{"compound": "amorphous indium gallium oxide with an atomic In:Ga ratio of 1:2", "system": "Ga atom (neighbours O at 1.78, 1.95 and 1.97 Å; nearest metal Ga at 2.92 Å; 4.09 Å from the defect) with the most spin in its sphere at an O vacancy (charge +1; the missing O was bonded to 1 In and 2 Ga; nearest metals Ga at 1.7 Å, In at 1.9 Å, Ga at 2.3 Å, In at 2.7 Å and Ga at 3.5 Å)", "method": "HSE06 on r²SCAN geometries", "remark": "a learned potential made the glass; this form is never the stable one in HSE06", "s-orbital spin population in the atom's PAW sphere [electrons]": 0.140, "α minus β p-electron population in the atom's PAW sphere [electrons]": 0.106, "net spin of d character in the atom's projector augmented-wave sphere [electrons]": 0.006}
{"compound": "scission of SiHI* into SiH* and I* on the (011) face of IrSi terminated by Si (axes b < a < c)", "method": "rev-vdW-DF2", "remark": "not checked against measurements", "energy of reaction with all species adsorbed separately [eV]": 0.10}
{"compound": "gas-phase reaction [Mg(iPr)2]2 → 2 Mg(iPr)2", "method": "ωB97M(2)//PBE0-D3(BJ)", "remark": "not checked against measurements", "enthalpy of dissociation at 298 K [kJ/mol]": 105.4}
{"compound": "amorphous Ga-Zn oxide (Ga:Zn = 5:1)", "system": "O atom (bonded to 3 Ga; 3.55 Å from the defect) at interstitial H (charge +1; as a hydroxyl; nearest metals Ga at 2.4 Å, Zn at 2.4 Å, Ga at 2.6 Å, Ga at 3.1 Å and Ga at 3.2 Å)", "method": "r²SCAN", "remark": "not checked against measurements; a learned potential made the glass; without the cell's charged background, about 0.2 eV higher per unit of positive charge; with the core hole its sign may differ", "initial-state oxygen 1s core-electron binding energy minus its mean value in the film without defects [eV]": 0.08, "defect-induced initial-state shift in the O 1s binding energy of the same atom [eV]": 0.42}
{"compound": "freestanding (101)-oriented tetragonal Hf0.5Zr0.5O2 (P42/nmc) thin film with a thickness of 5 cation layers", "system": "1 O replaced (2 Cl for each) per 45 Å² surface cell per side, layer-by-layer Hf/Zr ordering, indices of the 3.6 × 3.6 × 5.2 Å bulk cell", "method": "LDA on r²SCAN+rVV10 geometries", "remark": "not checked against measurements", "surface energy (mean of both faces, relative to the crystal and free HCl and H2O at 0 K) [J/m^2]": 0.6, "relative energy (references: monoclinic P21/c bulk, free HCl and free H2O, 0 K) [meV per cation]": 263.7, "relative energy of the parent bulk polymorph, referenced to bulk monoclinic P21/c [meV per cation]": 84.7, "formation energy of the Cl-substituted slab from the clean slab and HCl with loss of H2O, per O replaced by 2 Cl (negative if favourable) [eV]": -2.273, "absolute vacuum-level difference between the two surfaces [eV]": 0.01}
{"compound": "InGaZnO4 in a low-density amorphous state at 5.53 g/cm³", "system": "In atom (with a share of the trapped electrons; neighbours O at 2.10, 2.36, 2.55 and 2.60 Å; nearest metal In at 3.32 Å; 1.81 Å from the defect) at an O vacancy (charge 0; the missing O was bonded to 3 In; nearest metals In at 1.8 Å, In at 2.3 Å, In at 2.3 Å, Ga at 3.6 Å and Zn at 3.6 Å)", "method": "LAK on r²SCAN geometries", "remark": "such values missed their lab check, which had only other elements; a learned potential made the glass", "¹¹⁵In nuclear quadrupole coupling constant (C_Q) [MHz]": -437, "EFG asymmetry parameter η": 0.39}
{"compound": "InP", "space_group": "F-43m, #216", "system": "stretched along [211], otherwise unconstrained", "method": "r²SCAN", "deformation energy ΔE at 1% strain in tension [meV per atom]": 0.8, "deformation energy ΔE at 2.5% strain in tension [meV per atom]": 4.6, "deformation energy ΔE at 5% strain in tension [meV per atom]": 18.2, "deformation energy ΔE at 7.5% strain in tension [meV per atom]": 40.1, "deformation energy ΔE at 10% strain in tension [meV per atom]": 69.7, "deformation energy ΔE at 12.5% strain in tension [meV per atom]": 105.8}
{"compound": "wurtzite Al0.75Sc0.25N with As on 8.33% of the anion sites", "system": "stress-free, one quasi-random Al36Sc12N44As4 cell", "method": "HSE06", "remark": "not checked against measurements", "unit-cell parameter a [Å]": 3.301, "c-axis length [Å]": 5.051}
{"compound": "CO2 adsorbed on Hf/N-terminated HfN(100)", "method": "detailed balance with unit sticking on rev-vdW-DF2", "remark": "this method missed its lab check on binding energies; the program warned about an electronic state", "log10 of the rate constant for desorption in s⁻¹ at 200 °C": -1.7, "log10 of the rate constant for desorption in s⁻¹ at 300 °C": 1.4, "log10 of the rate constant for desorption in s⁻¹ at 400 °C": 3.5}
{"compound": "Al(C2H5)(acac) fragment on mixed-terminated (Al/Sc) Al3Sc(111)", "system": "acac: acetylacetonate", "method": "rev-vdW-DF2", "Al–C bond length in the adsorbate [Å]": 1.97, "longest C–C bond in the adsorbed species [Å]": 1.54, "maximum Al–O bond distance in the adsorbate [Å]": 1.91, "maximum C–O bond distance in the adsorbate [Å]": 1.49}
{"compound": "monoclinic ZrO2 (P21/c) alloyed with Gd and Nb at 12.5% and 12.5% of the metal sites, respectively", "system": "no applied stress, one SQS realization with cell contents Zr24Gd4Nb4O64", "method": "r²SCAN", "remark": "not checked against measurements", "relative energy with respect to the ferroelectric Pca2_1 phase [meV per formula unit]": -23.7}
{"compound": "interstitial F at the metastable form of the Σ5 (310)[001] symmetric tilt grain boundary in θ-CuAl2", "system": "ground-state solute position, one solute per 0.91 nm² of boundary", "method": "r²SCAN", "minimum F-Al distance from the solute [Å]": 1.79, "V_Vor(F solute) [Å³]": 15.4}